{"compound": "As1 Na1 Sn1", "space_group": "R3m", "method": "RPA@r2SCAN", "enthalpy of formation [eV atom⁻¹]": -0.40}
{"compound": "Ir3 Ta1 Ti4", "space_group": "I4/mmm", "method": "DFT-HSE06", "remark": "doubtful: it includes the strain energy of another functional's geometry", "enthalpy of formation [eV atom⁻¹]": -0.84}
{"compound": "Ag3 As2 K3", "space_group": "R-3m", "method": "DFT-HSE06", "remark": "doubtful: it includes the strain energy of another functional's geometry", "enthalpy of formation [eV atom⁻¹]": -0.41}
{"compound": "YCuOTe", "space_group": "P4/nmm", "method": "DFT-r2SCAN", "enthalpy of formation [eV atom⁻¹]": -2.03}
{"compound": "GeSi5", "space_group": "C2/m", "method": "DFT-HSE06", "enthalpy of formation [eV atom⁻¹]": 0.01}
{"compound": "Ir1 Sn2", "space_group": "Fm-3m", "method": "mBEEF", "enthalpy of formation [eV atom⁻¹]": -0.37}
{"compound": "As1 Na1 S2", "space_group": "Cc", "method": "r2SCAN+D3(BJ)", "remark": "doubtful: it includes the strain energy of another functional's geometry", "enthalpy of formation [eV atom⁻¹]": -0.79}
{"compound": "Al2 In2 S3 Te3", "space_group": "Cm", "method": "r2SCAN+rVV10", "enthalpy of formation [eV atom⁻¹]": -0.65}